Simulation summary

Crystal & Symmetry & Method & Calculated band gap [eV] \\
\hline
Br4Cs2I2Pd & I4/mmm, No. 139 & HSE & 1.2 \\